Within r2SCAN+rVV10, the (001) surface of Cd2P3I (C2/c) (14.7 Å film) (remark: doubtful: a missing or small moment may come from starting with too little spin, or none) is found to have an E_vac − E_F of 5.06 eV. The (110) surface of Ge2NiPd (Pmm2) (t_film = 9.7 Å) was studied in DFT-r2SCAN, where its E_vac − E_F equals 4.70 eV. Measurements on the (001) surface of Al (Fm-3m) find a work function of 4.41 eV (fcc, (001) face). Within DFT-PBE, the (001) surface of fcc aluminum (t_film = 16.1 Å) is found to have an E_vac − E_F of 4.27 eV. The (10-11) surface of Al4Co (R-3m) (t_film = 4.9 Å) was studied in DFT-PBE, where its E_vac − E_F equals 4.18 eV. A (0001) film of LaAu3 (about 7 Å thick, with Cd for the outermost La) was studied in DFT-PBEsol, where its E_vac − E_F equals 4.68 eV. The (0001) surface of Na3As-type Rb3As (P63/mmc) (16.3 Å film) was studied in DFT (LDA), where its E_vac − E_F equals 2.20 eV. The (110) surface of Cu2Ni (Immm) (t_film = 10.2 Å) was studied in WC, where its E_vac − E_F equals 4.99 eV. Within DFT-r2SCAN, the (111) surface of Ag3Pt (Pm-3m) (t_film = 4.6 Å) is found to have an E_vac − E_F of 4.87 eV. The (010) surface of ordered Mg1.5Zn0.5In (P-62m) (t_film = 9.9 Å) was studied in DFT-PBE, where its E_vac − E_F equals 3.63 eV. Within DFT-r2SCAN, the (010) surface of NiPt3Si4 (P21/m) (t_film = 7.1 Å) is found to have an E_vac − E_F of 4.77 eV. A (11-20) film of CaMg (parent-cubic {110} orientation, with a thickness of about 7 Å) was studied in DFT (LDA), where its E_vac − E_F equals 2.80 eV. The (11-20) surface of ordered Ga0.5Al0.5N (R-3m) (t_film = 4.4 Å) was studied in DFT-PBE, where its E_vac − E_F equals 4.64 eV.